Calculated properties

crystal & space group & case & functional & remark & result \\
\hline
h-BN-like GaN with 16.7% La substitution on the cation sublattice, layers constrained to be planar & - & Ga$_{40}$La$_8$N$_{48}$ SQS supercell, one configuration, coherent with wurtzite (0001) at 0% biaxial strain & r2SCAN+rVV10 & - & mean Bader charge on Ga atoms 1.62 e; mean Bader charge on La atoms 1.87 e; mean Bader charge on N atoms -1.66 e \\
the aqueous cleavage of the Ge-O bond of Ge(OH)3-OSiH3 (a cluster model of SiGe's oxide) by Cl⁻ & - & 3 further explicit waters, etchant at 1 mol/L, associative path & r2SCAN-D4/SMD//B3LYP-D4 & this method missed its lab check; the change with temperature is unreliable & log10 of the reaction rate per bond in 1/s from the Eyring equation at 80 °C with 1 M etchant 1.3 \\
Zr(OH)$_4$(H$_2$O)$_2$ + C$_4$H$_6$O$_6$ = Zr(C$_4$H$_3$O$_6$)(OH)(H$_2$O)$_3$ + 2 H$_2$O (aqueous) & - & ligand, in any protonation state: L-tartrate & r2SCAN-D4/SMD//B3LYP-D4 with no outer waters & not checked against measurements, and ωB97M-V/SMD's mean absolute error on binding constants is 8.1 log units & base-10 logarithm of the equilibrium constant at 25 °C 11.0 \\
gas-phase dissociative ionization e⁻ + ZnMe(SMe) → Zn(SMe)⁺ + CH3 + 2 e⁻ & - & - & PBE0-D3(BJ)//ωB97X-D3(BJ) & not checked against measurements & thermodynamic energy threshold E$_{thr}$ at 0 K 10.78 eV \\
AsH → As + H (gas phase) & - & - & ωB97M-V//ωB97X-D3(BJ) & not checked against measurements & ΔE$_{diss}$(0 K) 2.78 eV \\
Ge (germanium) & - & substitutional As impurity (As$_\text{Ge}$), q = +1, defect density 1×10²⁰ cm⁻³, without phonon-carrier scattering & HSE06 (partly with r2SCAN force constants) + T-matrix and Boltzmann transport & the same calculation in r2SCAN missed its lab check on dopants that give free carriers & phonon thermal conductivity at 200 K 99.2 W m-1 K-1; phonon thermal conductivity at 400 K 46.9 W m-1 K-1; phonon thermal conductivity at 600 K 30.2 W m-1 K-1 \\
clean (0001) surface of ruthenium & - & one impact of a neutral 25 eV Cl atom, incident perpendicular to a 0 K slab, targeted 0.1 Å from the uppermost Ru atom, undeflected path passing 0.10 Å from a top Ru atom and 1.48 Å from one 2.0 Å below the top & r2SCAN molecular dynamics & one trajectory, not a mean & maximum depth d$_{max}$ of Cl below the topmost host atom (negative above it) -1.30 Å; closest-approach distance r$_{min}$ of the projectile to any ruthenium atom 1.39 Å; maximum recoil energy of any Ru target atom 17.82 eV \\
hydroxylated α-Al$_2$O$_3$(0001) with 15.3 bridging OH/nm², after adsorption of 2.9 HCl/nm² & - & removal of one surface atom as H2O(g), in-plane supercell area: 1.37 nm2 & HSE06//r2SCAN+rVV10 & not checked against measurements; an upper bound & removal energy of the most easily removed site found, with surface species providing any ligands 1.06 eV \\
bare GaAs(110) & - & C atom (in C2H5Zn; bonded to 3 H and C) of reacted ZnEt2 (split into C2H5Zn (on As) and C2H5 (on Ga)), coverage 0.74 per nm² & r2SCAN ΔSCF on r2SCAN+rVV10 geometries & its lab check passed, but had no case like this; other products may be lower & C 1s XPS peak position on a binding-energy scale zeroed at the adsorbate-free surface's vacuum level and calibrated with one measured line 289.34 eV \\
the reaction CoF2* → CoF* + F* on Co(0001) & - & - & harmonic transition-state theory on RPBE//rev-vdW-DF2 & - & log10 k$_{fwd}$ (s⁻¹) at 200 °C 10.7; log10 k$_{fwd}$ (s⁻¹) at 300 °C 11.2; log10 k$_{fwd}$ (s⁻¹) at 400 °C 11.6; log10 of the reverse rate coefficient in s⁻¹ per surface site at 300 °C, for unit coverages of the reacting species 8.9 \\
ZnO:Ge (P63mc, [Ge] = 2.6×10²¹ cm⁻³, 6.25% of Zn sites) & - & periodically repeated neutral impurity with 3m point symmetry, at the pure host's r2SCAN lattice constants & DFT-r2SCAN & not checked against measurements & mean bond distance between the germanium atom and its first neighbours 2.135 Å; shortest bond length around Ge 1.978 Å; longest Ge nearest-neighbor bond length 2.607 Å; displacement Δr of Ge relative to the host lattice site 0.11 Å; mean radius R$_1$ of the replaced atom's first coordination shell in the dopant-free host 1.973 Å \\
gas-phase reaction Hf(OEt)4 + NH3 → Hf(NH2)(OEt)3 + EtOH & - & - & ωB97M(2)//PBE0-D3(BJ) & not checked against measurements & ΔH$_{rxn}$ at 298 K 74.4 kJ/mol \\
tetragonal P42/nmc Hf$_{0.5}$Zr$_{0.5}$O$_2$ with Gd substituting 6.25% of the cation sites and charge-compensating vacancies on 1.56% of the O sites & - & epitaxially strained to the (001) plane of the polar phase at -2% biaxial strain, in its own lowest-energy orientation, single Hf$_{15}$Zr$_{15}$Gd$_2$O$_{63}$ SQS & DFT (LDA) & not checked against measurements & smallest of the three pseudocubic lattice parameters 4.915 Å; intermediate pseudo-cubic cell parameter 5.089 Å; longest pseudocubic axis 5.109 Å \\
Cu on In's site with added H near the interface of amorphous Al2O3 on bixbyite In2O3(001) & - & 3.7 Å into the bixbyite In2O3 from interface 1 & DFT-r2SCAN & one site in one model; this method missed its lab check & O–H separation at charge state 0 0.990 Å; oxygen–hydrogen harmonic stretching wavenumber, charge state 0 3219 cm^-1; anharmonic O–H stretch-mode frequency at charge state 0 2854 cm^-1; harmonic O-D stretch wavenumber at charge state 0 2343 cm^-1; anharmonic O-D stretching frequency, charge state 0 2155 cm^-1 \\
Σ77 (8-23)[11-2] symmetric tilt grain boundary in fcc Al & - & - & RPBE & not checked against measurements & work of separation (W$_{sep}$) 1.38 J/m^2 \\
iodine adatom on a clean copper (111) surface & - & coverage of 1.14 × 10¹⁴ cm⁻² & r2SCAN+rVV10 & - & shortest I-Cu bond length between adsorbate and surface 2.65 Å \\
polar orthorhombic (Pca21) Hf0.5Zr0.5O2 with Ti on 6.25% of the cation sites & - & (111) film at -3% biaxial strain, one quasi-random Hf15Zr15Ti2O64 cell & DFT-PBEsol & not checked against measurements & direction-averaged clamped-strain static permittivity 24.2; static dielectric constant normal to the film at fixed strain 26.6; mean high-frequency relative permittivity 5.49; ε$_{aa}$(0) at fixed strain, a being the long axis 21.1; ε$_{22}$(0), electronic plus ionic, at fixed strain 25.9; ε$_{33}$^S (static, polar axis c) 25.6 \\
amorphous In-Zn-O with In:Zn = 1:1 & - & O atom (neighbours Zn at 1.91 Å (which has 5 O), In at 2.16 Å (6 O), In at 2.21 Å (6 O), In at 2.26 Å (6 O)), defect-free, melt-quenched sample 4, broadened by 1 eV, energy scale aligned to the experimental peak of ZnO & r2SCAN with half a core hole & such values missed their lab check; a learned potential made the glass & leading-edge position of the O K-edge XAS at σ$_{abs}$ = 0.25 Mb 531.41 eV; absorption-weighted mean photon energy ⟨E⟩ at the O K edge from 528 to 548 eV 538.55 eV; O K-edge XAS peak position (1st of 2 peaks) 533.7 eV; photon energy of O K-edge absorption peak 2 of 2 539.1 eV \\
the Σ17 (530)[001] symmetric tilt grain boundary in bcc Mo & - & - & r2SCAN + Landauer transport & this method missed its lab check & AR 0.866 fΩ m²; average probability of electron reflection 50.9 %; Landauer conductance per unit area 0.5883 ×10¹⁵ S/m² \\
reaction Ir(EtCp)(chd)* → Ir(cyclo[C(CHCH3)CHCHCHCH])(chd)* + H* on Ir(111) precovered with 1.2 (EtCp) per nm² & - & 1.61 nm² cell, chd: 1,3-cyclohexadiene & r2SCAN+rVV10//rev-vdW-DF2 & the same calculation in rev-vdW-DF2 missed its lab check on clean surfaces' barriers & transition-state energy relative to the adsorbed reactant 0.74 eV; transition-state destabilisation relative to the clean surface, both energies referenced to the gas (positive = less stable) 0.49 eV \\
amorphous In-Ga-Zn oxide (In:Ga:Zn = 2:2:1) & - & O atom (bonded to 2 In and 2 Ga; 2.93 Å from the defect) at interstitial H (charge -1; as H on metal; nearest metals Ga at 1.5 Å, Ga at 2.5 Å, In at 2.6 Å, In at 3.0 Å and In at 3.1 Å) & LAK on r2SCAN geometries & such values missed their lab check; a learned potential made the glass; usually not the lowest form at this charge; includes a lasting rearrangement of the glass & C_Q(¹⁷O) -3.56 MHz \\
gas-phase dissociative electron attachment e⁻ + Hf(NH2)3(NMe2) → Hf(NH2)2(NMe2)⁻ + NH2 & - & - & ωB97M-V//ωB97X-D3(BJ) & not checked against measurements & thermodynamic energy threshold E$_{thr}$ at 0 K 4.42 eV \\
gas-phase dissociation c-C4H3F5 → C4H2F5 (SMILES FC1[CH]C(F)(F)C1(F)F) + H & - & parent molecule: 1,1,2,2,3-pentafluorocyclobutane & ωB97M-V//ωB97X-D3(BJ) & not checked against measurements & ΔE$_{diss}$(0 K) 4.39 eV \\
4H-carborundum & - & Co at an interstitial site (Co$_\text{i}$), 4H polytype, charge 0, spin 1/2, about Cs symmetry, nucleus: Si with 4 C at 1.86 to 1.98 Å and 1 Co at 2.24 Å, 2.24 Å from the atom with the most spin & r2SCAN on HSE06 geometries & this charge is never the stable one & spin density integrated over the atom's Voronoi cell -0.007 electrons \\
polar orthorhombic (Pca2_1) Hf$_{0.5}$Zr$_{0.5}$O$_2$, Y on 6.25% of cation sites, compensating O vacancies on 1.56% of O sites, uncompensated O vacancies on 3.12% of O sites & - & zero external stress, one special quasi-random Hf$_{15}$Zr$_{15}$Y$_2$O$_{61}$ cell, domain-wall-free switching with interchange of the spacer and polar layers & DFT-PBEsol & not checked against measurements; an electronic state is unsure & energy offset of the reversed-polarization state from the starting state, without dopant migration 16.8 meV per formula unit; spontaneous polarisation along c, taken as half the switched charge 48.1 μC cm⁻² \\
a-In–Ga–Zn–O with cation ratio In:Ga:Zn = 1:2:1 & - & O atom (bonded to 1 In, 2 Ga and 1 Zn; 2.84 Å from the defect) at interstitial H (charge -1; as H on metal; nearest metals Zn at 1.8 Å, In at 1.9 Å, Zn at 2.8 Å, Ga at 3.0 Å and Zn at 3.2 Å) & LAK on r2SCAN geometries & such values missed their lab check; a learned potential made the glass; usually not the lowest form at this charge; includes a lasting rearrangement of the glass; the sign means little, as η is near 1 & C_Q(¹⁷O) -2.15 MHz \\
gas-phase dissociation Ru(cod)(CO) → Ru(cod) + CO & - & cod: 1,5-cyclooctadiene & ωB97M-V//ωB97X-D3(BJ) & not checked against measurements; far from the other functionals & ΔE$_{diss}$(0 K) 1.50 eV \\
TaSi$_2$ (tantalum disilicide) & P6$_2$22, #180 & Ta-site vacancy (V$_\text{Ta}$) & RPBE & the same calculation in r2SCAN missed its lab check on diffusion in compounds & effective defect formation energy in the stoichiometric compound at 300 °C 1.77 eV \\
SiHCl$_3$/CoSi(100) with mixed Co/Si termination & - & - & r2SCAN+rVV10//rev-vdW-DF2 & the same calculation in rev-vdW-DF2 missed its lab check; a pose with a barely broken bond is lower; some starts fell apart, so it may be short-lived; the slab's lower magnetic state isn't used & E$_{ads}$ (negative if bound) -1.27 eV; formation energy relative to HCl(g), SiH$_4$(g) and H$_2$(g) -3.80 eV \\
amorphous InGaZnO$_4$ (a-InGaZnO$_4$) & - & O atom (of a hydroxyl; neighbours Ga at 1.96 Å (which has 4 O), Zn at 2.16 Å (4 O), Ga at 2.17 Å (5 O); H at 0.984 Å; 0.98 Å from the defect) at interstitial H (charge -1; as a hydroxyl; nearest metals Zn at 2.3 Å, Ga at 2.3 Å, Ga at 2.5 Å, Ga at 2.6 Å and Zn at 2.9 Å) & DFT-r2SCAN & not checked against measurements; a learned potential made the glass; it may ionize in a larger cell; metals trap two of the electrons, and in HSE06 such forms are almost never as stable as charge +1; without the cell's charged background, about 0.2 eV higher per unit of positive charge; with the core hole its sign may differ & initial-state contribution to the O 1s binding energy shift from the average over O atoms in the defect-free film 0.69 eV; initial-state O 1s core-level shift (CLS) from the same atom's binding energy in the pristine structure 0.78 eV \\
a-In–Ga–Zn–O with cation ratio In:Ga:Zn = 4:2:3 & - & Zn atom (bonded to 4 O at 1.95 to 2.01 Å), no defects, quench #4 & DFT-r2SCAN & such values missed their lab check; a learned potential made the glass; the sign means little, as η is near 1 & electric quadrupole interaction constant C_Q(⁶⁷Zn) -14.1 MHz; electric field gradient asymmetry parameter 0.90 \\
amorphous gallium zinc oxide (2:1 Ga:Zn) with one O replaced by F & - & for E$_F$ at the conduction band minimum and ½F$_2$ and ½O$_2$ reservoirs, at the oxygen site formerly bound to gallium at 1.85 and 1.92 Å and zinc at 2.20 and 2.24 Å & DFT-HSE06 & a learned potential made the glass; not checked against measurements; one site in one model; may include the glass's own relaxation; includes a lasting rearrangement of the glass & E$_{form}$, charge state -1 1.24 eV \\